Computed values

formula  case  method  remark  result
SiH2I2 adsorbed on Si-terminated CoSi2(111) precovered with 4.0 (Cp) per nm²  surface cell area 1.49 nm²  RPBE//rev-vdW-DF2  the same calculation in rev-vdW-DF2 missed its lab check on clean surfaces  binding energy to the surface (negative if bound) 0.29 eV
acetylacetone (enol) adsorbed on hydroxylated monoclinic HfO2(001), with 7.6 bridging OH per nm²  undissociated, 0.95 molecules/nm²  rev-vdW-DF2//r2SCAN+rVV10  not checked against measurements; at best metastable, as a reacted form is lower in r2SCAN+rVV10  ΔE_ads (negative means binding) -0.98 eV